Calculations on the reaction O-H* + HfCl4 → O-HfCl3* + HCl at a full inhibitor layer of butyltrihydroxysilane (bound by Si(nBu)(OH)3 + OH* → SiC4H11O3* + H2O; 4.2 per nm²) on amorphous HfO2 with 6.7 OH per nm² (1.19 nm² cell, gas at 10 Pa) with transition-state theory on ωB97M-V//r2SCAN+rVV10 (remark: not checked against measurements; an unconfirmed saddle; one patch of a glass that a learned potential made; other bonds change too; the reference layer relaxed to a lower form; with estimated vibrations) yield a log10 of the first-order rate constant for reaction of the adsorbed species, in s⁻¹, at 250 °C of 3.9. Calculations on the reaction [C5H14NSi]* + InCp → C5H5* + [C5H14NSi]In* (InCp = (cyclopentadienyl)indium) at a full inhibitor layer of (dimethylamino)trimethylsilane (bound by SiMe3(NMe2) → SiC5H14N* + ½ H2; 2.0 per nm²) on bare molybdenum(110) (supercell area 1.54 nm², p$_{gas}$ = 10 Pa) with transition-state theory on optB88-vdW//r2SCAN+rVV10 (remark: not checked against measurements; from a constrained structure, not a true saddle; with estimated vibrations) yield a log10 of the first-order rate constant for reaction of the adsorbed species, in s⁻¹, at 250 °C of 1.6. With transition-state theory on optB88-vdW//r2SCAN+rVV10, we obtain for the reaction [C6H17N2Si]* + HfCp2Me2 → Me* + [C6H17N2Si]Hf(C5H5)2Me* (HfCp2Me2 = bis(cyclopentadienyl)dimethylhafnium) at a full inhibitor layer of bis(dimethylamino)dimethylsilane (bound by SiMe2(NMe2)2 → SiC6H17N2* + ½ H2; 1.9 per nm²) on bare ruthenium(0001) (supercell area 1.57 nm², p$_{gas}$ = 10 Pa) (remark: not checked against measurements; an unconfirmed saddle; with estimated vibrations) a log10 of the first-order rate constant for reaction of the adsorbed species, in s⁻¹, at 250 °C of -9.4. With transition-state theory on optB88-vdW//r2SCAN+rVV10, we obtain for the reaction Mo(CO)6 → MoC6O6(NH2)* (in which the surface's Si-N bond parts, with what it took from the surface in brackets) on NH$_2$-functionalized α-cristobalite SiO$_2$(101) (4.9 groups nm⁻²) (supercell area 1.63 nm², p$_{gas}$ = 10 Pa) (remark: r2SCAN+rVV10 missed its lab check on sticking probabilities; the slab has a lower form; the surface is metastable, as it has a lower form; with estimated vibrations) a log10 of the first-order rate constant for reaction of the adsorbed species, in s⁻¹, at 250 °C of -2.1. Calculations on the reaction HfCp(NMe2)3 → Hf(C5H5)(NMe2)2* + NMe2* (HfCp(NMe2)3 = (cyclopentadienyl)tris(dimethylamido)hafnium) at a full inhibitor layer of butanoic acid (bound by nPrCOOH → C4H7O2* + ½ H2; 6.1 per nm²), less one molecule per cell, on bare Cu(111) (1.48 nm² cell, gas at 10 Pa) with transition-state theory on rev-vdW-DF2//r2SCAN+rVV10 (remark: not checked against measurements; a higher saddle may lie on the way; a surface atom is drawn up, over an unknown barrier; an unconfirmed saddle; with estimated vibrations) yield a log10 of the first-order rate constant for reaction of the adsorbed species, in s⁻¹, at 250 °C of -20.4. Calculations on the reaction MoOF4 → MoF4* + O* at a full inhibitor layer of butanethiol (bound by BuSH → C4H9S* + ½ H2; 6.1 per nm²) on bare W(110) (1.48 nm² cell, gas at 10 Pa) with transition-state theory on rev-vdW-DF2//r2SCAN+rVV10 (remark: not checked against measurements; from a constrained structure, not a true saddle; the adsorbed precursor is ionized, so this holds only at about one per cell; the inhibitors move aside, over an unknown barrier; the top may be a constrained point on the way into the layer; with estimated vibrations) yield a log10 of the first-order rate constant for reaction of the adsorbed species, in s⁻¹, at 400 °C of -3.6. With transition-state theory on rev-vdW-DF2//r2SCAN+rVV10, we obtain for the reaction [C2H6N]* + RuCpEt(CO)2 → [C2H6N]Ru(C5H5)Et(CO)* + CO (RuCpEt(CO)2 = dicarbonyl(cyclopentadienyl)(ethyl)ruthenium) at a full inhibitor layer of bis(dimethylamino)dimethylsilane (bound by SiMe2(NMe2)2 → SiC4H12N* + C2H6N*; 1.1 per nm²), less one molecule per cell, on clean TiN (100) facet (supercell area 1.78 nm², p$_{gas}$ = 10 Pa) (remark: not checked against measurements; an unconfirmed saddle; with estimated vibrations) a log10 of the first-order rate constant for reaction of the adsorbed species, in s⁻¹, at 250 °C of -9.8. Calculations on the reaction MoO2Cl2 → MoO2Cl2* (between the inhibitors) at a full inhibitor layer of 3-hexyne (bound by hexyne + H* → C6H11*; 2.8 per nm²), less one molecule per cell, on wurtzite CoO(0001) with 5.7 bridging OH per nm² (a model of cobalt's native oxide) (1.40 nm² cell, gas at 10 Pa) with transition-state theory on HSE06-D3(BJ)//r2SCAN+rVV10 (remark: not checked against measurements; a lower path may exist; a surface atom is drawn up, over an unknown barrier; from a constrained structure, not a true saddle; the reference layer relaxed to a lower form; the top may be a constrained point on the way into the layer; with estimated vibrations) yield a log10 of the first-order rate constant for reaction of the adsorbed species, in s⁻¹, at 400 °C of 0.2. Calculations on the reaction [C6H5O]* + Ru(EtCp)2 → EtCp* + [C6H5O]Ru(EtCp) (Ru(EtCp)2 = bis(ethylcyclopentadienyl)ruthenium) at a full inhibitor layer of phenol (bound by phenol → C6H5O* + H*; 1.7 per nm²), less one molecule per cell, on amorphous Si3N4 with 4.3 NH2 and 4.3 NH per nm² (1.16 nm² cell, gas at 10 Pa) with transition-state theory on HSE06-D3(BJ)//r2SCAN+rVV10 (remark: not checked against measurements; from a constrained structure, not a true saddle; its edge-sharing tetrahedra may be unusually reactive; one patch of a glass that a learned potential made; the slab has a lower form; with estimated vibrations) yield a log10 of the first-order rate constant for reaction of the adsorbed species, in s⁻¹, at 250 °C of -42.6.